Formula; Space group; Theory; Result
C1 La2 Ru2 Sn2; C2/m; r2SCAN; energy of formation -0.60 eV/atom
C16H16N2O4Se; C2/c; r2SCAN+rVV10 shifted to the HSE06 gap; "refractive index at 589 nm (at 46° from c) 1.57; refractive index at 589 nm (along b) 1.90; refractive index at 589 nm (at 43° from a) 2.27"
Cu1 La1 Ni1 Sn2; P4/nmm; r2SCAN; "interband ε2 (0.5 eV) 71; interband ε2 (0.75 eV) 32; interband ε2 (1 eV) 20; interband ε2 (1.25 eV) 24; interband ε2 (1.5 eV) 22; interband ε2 (2 eV) 15"
Co1 Cu2 Sc4 Zn1; R-3m; r2SCAN; "colour CIELAB (L*) 71; colour CIELAB (a*) 0.00; colour CIELAB (b*) 5; colour CIELAB (C*) 5"